Calculations on the (11-20) facet of B5P2AsSb2 (R3m, #160) (5.2 Å film) with PBEsol yield a surface energy σ of 1.38 J/m².